Simulation summary

intermetallic ScHfZr2 (No. 123), neutral scandium-on-hafnium antisite defect (Sc_Hf), 32-atom supercell
functional: r2SCAN meta-GGA
near-Fermi-level density of states (DOS, window half-width ≈ 0.4 eV): 1.339 states/eV per atom

Nb3V2CN4 (No. 156), tantalum dopant on a niobium site (Ta_Nb) (site 1 of 3), substituted fraction x = 1/12
functional: r2SCAN+SOC
near-Fermi-level density of states (DOS, window half-width ≈ 0.4 eV): 0.379 states/eV per atom

barium strontium magnesium oxide Ba2SrMgO (No. 123), calcium dopant on a barium site (Ca_Ba), substituted fraction x = 1/12
functional: HSE06 hybrid DFT
near-Fermi-level density of states (DOS, window half-width ≈ 0.4 eV): 0.604 states/eV per atom

Pd3Pt3Ge8 (P2/m)
functional: DFT (PBEsol)
near-Fermi-level density of states (DOS, window half-width ≈ 0.4 eV): 0.342 states/eV per atom
formation energy referenced to the R-3m phases of Pt3Ge4 and Pd3Ge4: -2.965 meV per atom

MgZr3N (Pm-3m), neutral Mg-on-Zr antisite, 35-atom cell
functional: BEEF-vdW
near-Fermi-level density of states (DOS, window half-width ≈ 0.4 eV): 0.581 states/eV per atom

intermetallic MgGa8 (No. 139)
functional: WC
near-Fermi-level density of states (DOS, window half-width ≈ 0.4 eV): 0.389 states/eV per atom

intermetallic FePt2Ni (No. 99), aluminum dopant on an iron site (Al_Fe), substituted fraction x = 1/8
functional: r2SCAN meta-GGA
near-Fermi-level density of states (DOS, window half-width ≈ 0.4 eV): 0.755 states/eV per atom
electron spin polarization in an energy window around EF: -45.52 %
total magnetization of the cell: 32.13 Bohr magnetons
maximum atom-resolved spin moment: 3.278 Bohr magnetons

InGa4PSb4 (No. 160), neutral interstitial gallium (Ga_i), 30-atom supercell
functional: r2SCAN meta-GGA
near-Fermi-level density of states (DOS, window half-width ≈ 0.4 eV): 0.176 states/eV per atom

calcium zinc silicide CaZn4Si3 (No. 123), neutral zinc vacancy defect (Vac_Zn), 32-atom supercell
functional: r2SCAN meta-GGA
near-Fermi-level density of states (DOS, window half-width ≈ 0.4 eV): 0.212 states/eV per atom

Mo3C2Si (P63/mmc)
functional: r2SCAN meta-GGA
near-Fermi-level density of states (DOS, window half-width ≈ 0.4 eV): 0.648 states/eV per atom

D0c Pt3Al, magnesium dopant on an aluminum site (Mg_Al), 25% Mg doping
functional: rVV10
near-Fermi-level density of states (DOS, window half-width ≈ 0.4 eV): 0.636 states/eV per atom

intermetallic ScCuIn (No. 194), niobium dopant on a scandium site (Nb_Sc), substituted fraction x = 1/12
functional: r2SCAN+SOC
near-Fermi-level density of states (DOS, window half-width ≈ 0.4 eV): 0.577 states/eV per atom

intermetallic Sc2Cu2In (No. 127), platinum dopant on a copper site (Pt_Cu), substituted fraction x = 1/12
functional: r2SCAN meta-GGA
near-Fermi-level density of states (DOS, window half-width ≈ 0.4 eV): 0.616 states/eV per atom

La2Co3RuGe4 (P-4m2), neutral Ge vacancy (next to 2 Co and 2 Ru), 30-atom cell
functional: optPBE-vdW
near-Fermi-level density of states (DOS, window half-width ≈ 0.4 eV): 0.768 states/eV per atom
electron spin polarization in an energy window around EF: 7.21 %
maximum atom-resolved spin moment: 0.524 Bohr magnetons

La5As4S (No. 69)
functional: r2SCAN meta-GGA
near-Fermi-level density of states (DOS, window half-width ≈ 0.4 eV): 0.240 states/eV per atom

intermetallic Ta3W5 (No. 155)
functional: r2SCAN meta-GGA
near-Fermi-level density of states (DOS, window half-width ≈ 0.4 eV): 0.724 states/eV per atom
mixing energy relative to W and Ta in the Pm-3n structure: -37.66 meV per atom